{"compound": "AgHS", "space_group": "Aem2, #39", "system": "substitutional phosphorus impurity at the sulfur site (PS), substitution level 1/8", "method": "r²SCAN+D3(BJ)", "remark": "doubtful: it relaxed to a cell whose proportions differ from the given one's by over 8%", "net spin moment of the cell [μB]": 0.111, "largest spin moment on one atom [μB]": 0.029}
{"compound": "Ga₃Al₂N₄P", "space_group": "Cm, #8", "system": "substitutional mercury impurity at the aluminum site (HgAl) (site 1 of 2), substitution level 1/6", "method": "DFT (LDA)", "remark": "doubtful", "net spin moment of the cell [μB]": 0.307, "largest spin moment on one atom [μB]": 0.089}
{"compound": "chalcopyrite AgGaSe₂", "system": "substitutional ruthenium impurity at the gallium site (RuGa), substitution level 1/10", "method": "DFT (r2SCAN)", "net spin moment of the cell [μB]": 1, "largest spin moment on one atom [μB]": 0.719}
{"compound": "Ti₄MnSe₈", "space_group": "R-3m, #166", "system": "substitutional lead impurity at the titanium site (PbTi) (site 2 of 2), substitution level 1/16", "method": "hybrid DFT (HSE06)", "remark": "doubtful", "net spin moment of the cell [μB]": 26}
{"compound": "K2NaIrH6", "space_group": "Fm-3m", "system": "Ti substituting for Ir, 1 in 4", "method": "BLYP", "net spin moment of the cell [μB]": 1, "largest spin moment on one atom [μB]": 0.773}
{"compound": "stannite Cu2CdSiTe4", "space_group": "I-42m", "system": "Ga substituting for Cu, 1 in 8", "method": "DFT (LDA)", "remark": "doubtful", "net spin moment of the cell [μB]": 0.331, "largest spin moment on one atom [μB]": 0.075}
{"compound": "MgCd5Te6", "space_group": "P-4m2", "system": "Cl substituting for Te (site 1 of 3), 1 in 12", "method": "optPBE-vdW", "remark": "doubtful", "net spin moment of the cell [μB]": 0.240, "largest spin moment on one atom [μB]": 0.014}
{"compound": "Be₂H₃BO₅", "space_group": "P1, #1", "system": "neutral missing hydrogen atom (VH) (site 1 of 3), 33-atom supercell", "method": "r²SCAN+D3(BJ)", "net spin moment of the cell [μB]": 1}
{"compound": "U₂Ir₂Sn", "space_group": "P4/mbm, #127", "system": "substitutional indium impurity at the tin site (InSn), In doping level: 25%", "method": "DFT (r2SCAN)", "remark": "doubtful", "net spin moment of the cell [μB]": 13.58}
{"compound": "LaScGeO₅", "space_group": "C2/c, #15", "system": "substitutional zirconium impurity at the lanthanum site (ZrLa), substitution level 1/4", "method": "r²SCAN+D3(BJ)", "net spin moment of the cell [μB]": 1, "largest spin moment on one atom [μB]": 0.425}
{"compound": "L12 VPd₃", "system": "substitutional beryllium impurity at the palladium site (Be_Pd), substitution level 1/24", "method": "hybrid DFT (HSE06)", "remark": "doubtful", "net spin moment of the cell [μB]": 15.38}
{"compound": "BiTeO₃I", "space_group": "P2₁/c, #14", "system": "neutral tellurium antisite on the iodine site (TeI), 24-atom supercell", "method": "r²SCAN+D4", "net spin moment of the cell [μB]": 1, "largest spin moment on one atom [μB]": 0.469}
{"compound": "InGa₆P₇", "space_group": "P1, #1", "system": "neutral missing gallium atom (VGa) (site 2 of 3), 28-atom supercell", "method": "DFT (LDA)", "remark": "doubtful", "net spin moment of the cell [μB]": 0.435, "largest spin moment on one atom [μB]": 0.325}
{"compound": "H₈CdCuO₄Cl₄", "space_group": "P-1, #2", "system": "substitutional bromine impurity at the chlorine site (BrCl) (2-fold site), substitution level 1/12", "method": "BEEF-vdW", "net spin moment of the cell [μB]": 3, "largest spin moment on one atom [μB]": 0.573}
{"compound": "SrCaAgBi", "space_group": "F-43m, #216", "system": "substitutional cadmium impurity at the silver site (CdAg), substitution level 1/8", "method": "DFT (r2SCAN)", "remark": "doubtful: the moment doesn't fit the electron count, so bands are partly filled on this k-mesh", "net spin moment of the cell [μB]": 0.604, "largest spin moment on one atom [μB]": 0.089}
{"compound": "TlInTiF6", "space_group": "Cm", "system": "S substituting for F (site 3 of 4), 1 in 24", "method": "DFT (r2SCAN)", "net spin moment of the cell [μB]": 1, "largest spin moment on one atom [μB]": 0.200}
{"compound": "Zn₃Mo₂O₉", "space_group": "P2₁/m, #11", "system": "substitutional copper impurity at the zinc site (CuZn) (site 3 of 3), substitution level 1/6", "method": "DFT (r2SCAN)", "net spin moment of the cell [μB]": 1, "largest spin moment on one atom [μB]": 0.698}
{"compound": "palmierite-type Sr₃V₂O₈", "system": "substitutional arsenic impurity at the oxygen site (As_O) (2-fold site), substitution level 1/16", "method": "DFT (PBEsol)", "net spin moment of the cell [μB]": 1, "largest spin moment on one atom [μB]": 0.330}
{"compound": "ZrMo₃S₅Te₃", "space_group": "P3m1, #156", "system": "neutral tellurium antisite on the sulfur site (TeS) (site 2 of 5), 36-atom supercell", "method": "HSEsol", "remark": "doubtful", "net spin moment of the cell [μB]": 2.267}
{"compound": "scheelite-type BaMoO4", "space_group": "I41/a", "system": "Ti substituting for Mo, 1 in 4", "method": "PBEsol+U", "net spin moment of the cell [μB]": 2.001, "largest spin moment on one atom [μB]": 0.555}
{"compound": "HfMoO4", "space_group": "I41/amd", "system": "Bi substituting for Mo, 1 in 4", "method": "DFT (r2SCAN)", "net spin moment of the cell [μB]": 5, "largest spin moment on one atom [μB]": 1.268}
{"compound": "RuPd₇", "space_group": "Fm-3m, #225", "system": "substitutional molybdenum impurity at the ruthenium site (MoRu), substitution level 1/4", "method": "HLE17", "remark": "doubtful: a missing or small moment may come from starting with too little spin, or none", "net spin moment of the cell [μB]": 0.009, "largest spin moment on one atom [μB]": 0.002}
{"compound": "Ga2AlN3", "space_group": "P-4m2", "system": "neutral N vacancy (site 2 of 3), 48-atom cell", "method": "DFT (PBEsol)", "remark": "doubtful: the moment doesn't fit the electron count, so bands are partly filled on this k-mesh", "net spin moment of the cell [μB]": 0.554, "largest spin moment on one atom [μB]": 0.045}
{"compound": "VMn3Se6", "space_group": "R3", "system": "Ti substituting for Mn (site 2 of 3), 1 in 9", "method": "HSE03", "remark": "not the ground state", "net spin moment of the cell [μB]": 39.06, "largest spin moment on one atom [μB]": 4.157}
{"compound": "D03 Fe₃Ge", "system": "substitutional silicon impurity at the germanium site (SiGe), substitution level 1/8", "method": "DFT (LDA)", "remark": "doubtful", "net spin moment of the cell [μB]": 41.28}
{"compound": "Ga₅AlP₄Sb₂", "space_group": "Pmm2, #25", "system": "substitutional germanium impurity at the phosphorus site (GeP) (next to 4 Ga), substitution level 1/8", "method": "DFT (PBEsol)", "remark": "doubtful", "net spin moment of the cell [μB]": 0.261, "largest spin moment on one atom [μB]": 0.032}
{"compound": "Co₂WSi₃", "space_group": "P-4m2, #115", "system": "neutral cobalt antisite on the silicon site (CoSi) (site 2 of 3), 24-atom supercell", "method": "mBJ", "remark": "doubtful: the moment doesn't fit the electron count, so bands are partly filled on this k-mesh", "net spin moment of the cell [μB]": 2.625, "largest spin moment on one atom [μB]": 1.967}
{"compound": "Ra₂TlTaO₆", "space_group": "Fm-3m, #225", "system": "substitutional zinc impurity at the thallium site (ZnTl), substitution level 1/4", "method": "TASK", "net spin moment of the cell [μB]": 1, "largest spin moment on one atom [μB]": 0.097}
{"compound": "ScTaFe4", "space_group": "F-43m", "system": "Hf substituting for Ta, 1 in 4", "method": "MS-B86bl", "remark": "doubtful", "net spin moment of the cell [μB]": 27}
{"compound": "ZnIn₂GeO₆", "space_group": "R3, #146", "system": "substitutional cadmium impurity at the indium site (CdIn) (site 1 of 2), substitution level 1/8", "method": "DFT (LDA)", "net spin moment of the cell [μB]": 0.998, "largest spin moment on one atom [μB]": 0.099}
{"compound": "ilmenite-type MgGeO3", "space_group": "R-3", "system": "P substituting for O, 1 in 24", "method": "DFT (r2SCAN)", "net spin moment of the cell [μB]": 1, "largest spin moment on one atom [μB]": 0.419}
{"compound": "CaWO₄", "space_group": "C2/c, #15", "system": "substitutional zirconium impurity at the calcium site (ZrCa), substitution level 1/4", "method": "DFT (r2SCAN)", "remark": "doubtful: the moment doesn't fit the electron count, so bands are partly filled on this k-mesh", "net spin moment of the cell [μB]": 1.259, "largest spin moment on one atom [μB]": 0.469}